| Compound | Space group | Method | Volume-normalized absorption cross section of a small nanosphere in water (400–700 nm) [μm²/μm³] | Volume-normalized absorption cross section of a small nanosphere in water (700–1350 nm) [μm²/μm³] |
|---|---|---|---|---|
| PuGe3 | Pm-3m | r²SCAN | 10 | 2.5 |
| YSc2Cu2Ga2 | R-3m | r²SCAN | 19 | 4.6 |
| ZrAu3Zn2 | P-3m1 | r²SCAN | 17 | 4.6 |
| Co | P6/mmm | r²SCAN | 11 | 3.3 |